DFT results

Calculations on an O atom (bonded to 1 In and 3 Zn at 1.94 to 2.11 Å) in amorphous In-Zn oxide (In:Zn = 1:5) (defect-free, quenched sample 3) with r2SCAN (remark: such values missed their lab check; a learned potential made the glass; the sign means little, as η is near 1) yield a C_Q(¹⁷O) of -2.19 MHz and an EFG asymmetry parameter η of 0.96.